DFT results

[r2SCAN on r2SCAN+rVV10 geometries] pristine Ir(111), Zn atom (in CH3Zn; bonded to C, and to 3 Ir of the surface) of reacted ZnMe2 (split into CH3Zn (on Ir) and CH3 (on Ir)), surface coverage 0.98 nm⁻² (remark: other products may be lower): ground-state Bader charge of Zn = 0.65 e, net Bader charge of the core-ionized zinc atom, core-hole charge included = 1.04 e, adsorbate's uptake of Bader electrons in response to core ionisation (overstates the charge transfer) = 0.66
[DFT (r2SCAN)] wurtzite ZnO in P63mc, F on O's site next to a vacancy of Zn, charge -1, atom: Zn with 3 O at 1.93 to 1.95 Å and 1 F at 2.04 Å, 2.0 Å from the defect: ground-state Bader charge of Zn = 1.30 e, Δq_Bader(Zn) relative to the pristine bulk = 0.03 e
[r2SCAN on r2SCAN+rVV10 geometries] gaseous dimethylzinc (ZnMe2), Zn atom (bonded to 2 C), free molecule: ground-state Bader charge of Zn = 0.77 e, net Bader charge of the core-ionized zinc atom, core-hole charge included = 1.36 e
[DFT (r2SCAN)] InGaZnO4 in No. 10, Mg-for-Zn substitution (MgZn), Ga and Zn ordered in rows, charge 0, atom: Zn with 5 O at 1.97 to 2.36 Å, 3.2 Å from the defect: ground-state Bader charge of Zn = 1.33 e, Δq_Bader(Zn) relative to the pristine bulk = 0.00 e
[r2SCAN+rVV10] one Zn atom on free-standing monolayer h-BN with a single N vacancy, where it lands from above: QTAIM charge of Zn = 0.06 e, Hirshfeld-partitioned spin magnetization on Zn = 0.53 Bohr magnetons, M_tot = 1 Bohr magnetons, shortest Zn–B interatomic distance = 2.22 Å
[DFT (r2SCAN)] added Zn atom in a-MgAl2O4, in the +2 charge state, mean over the most stable site of each cell (remark: a learned potential made the glass): QTAIM charge of Zn = 1.29 e, M_tot = 0 Bohr magnetons
[r2SCAN on r2SCAN+rVV10 geometries] bare NiSi(010), in the setting Pnma, whose b is the shortest axis, Zn atom (in C2H5Zn; bonded to C, and to 2 Si and 2 Ni of the surface) of reacted ZnEt2 (split into C2H5Zn (on Ni and Si) and C2H5 (on Si)), coverage 0.44 per nm² (remark: the thin slab distorts; the surface is metastable, as it has a lower form; other products may be lower): ground-state Bader charge of Zn = 0.45 e, net Bader charge of the core-ionized zinc atom, core-hole charge included = 0.73 e, adsorbate's uptake of Bader electrons in response to core ionisation (overstates the charge transfer) = 0.75
[r2SCAN (VASP)] GaP in No. 216, Zn on Ga's site at the antiphase boundary on (110), after shear displacement parallel to the boundary plane, starting from the ideal structure, defect charge q = -1: zinc Bader net charge at the nearest site to the fault plane = 0.4 e, d_min(Zn–P) at the site closest to the fault plane = 2.332 Å, distance of the Zn atom from its nominal position when occupying the site nearest the fault plane = 0.07 Å, QTAIM charge of Zn at a site remote from the fault = 0.6 e, shortest Zn–P bond length far from the fault = 2.346 Å, Zn off-site displacement (far from the fault plane) = 0.00 Å
[DFT (r2SCAN)] TaC in No. 225, Zn interstitial (Zn(i)): q_Bader(Zn) = 0.45 e, local magnetic moment on Zn = 0.0 Bohr magnetons, relaxation volume ΔV_rel = 17.9 Å³, d_min(Zn-C) = 1.97 Å, d_min(Zn-Ta) = 2.32 Å
[DFT (r2SCAN)] TiAlN2 in I41/amd, Zn migration by the interstitial mechanism, an ordered alloy: Bader charge of Zn in the lowest-energy configuration = 0.62 e, magnetic moment of Zn in the lowest-energy state = 0.0 Bohr magnetons, defect relaxation volume in the ground state = 20.7 Å³, minimum Zn-N distance in the ground state = 1.86 Å, minimum Zn-Al distance in the ground state = 2.21 Å, minimum Zn-Ti distance in the ground state = 2.24 Å
[r2SCAN on r2SCAN+rVV10 geometries] bare α-Al2O3 (0001) substrate, Zn atom (in C2H5Zn; bonded to C, and to 3 O of the surface) of reacted ZnEt2 (split into C2H5Zn (on O) and C2H5 (on Al)), surface coverage 0.73 nm⁻² (remark: other products may be lower): ground-state Bader charge of Zn = 1.07 e, net Bader charge of the core-ionized zinc atom, core-hole charge included = 1.64 e, adsorbate's uptake of Bader electrons in response to core ionisation (overstates the charge transfer) = 0.20
[r2SCAN (VASP)] GaSb in F-43m, Zn on Ga's site at the antiphase boundary on (110), charge -1: zinc Bader net charge at the nearest site to the fault plane = 0.2 e, d_min(Zn–Ga) at the site closest to the fault plane = 2.380 Å, distance of the Zn atom from its nominal position when occupying the site nearest the fault plane = 0.07 Å, QTAIM charge of Zn at a site remote from the fault = 0.3 e, shortest Zn–Sb bond length far from the fault = 2.616 Å, Zn off-site displacement (far from the fault plane) = 0.01 Å